Computed values

* pristine Mo(110) surface, reaction NMe2* → NMe* + CH3* (ligand's decomposition on a metal; following HNMe2 → NMe2* + H), A = 1.12 nm² per surface cell: r2SCAN+rVV10 (remark: not checked against measurements) energy of reaction -1.50 eV, reaction energy to the product at the most stable site found -1.65 eV
* CH3C(O)CHCHC(CC)CC(ads) → CH2C(O)CHCHC(CC)CC(ads) + H(ads) on the Ru(10-11) surface: optB88-vdW//rev-vdW-DF2 (remark: not checked against measurements) ΔEr (each adsorbed species calculated separately) -0.46 eV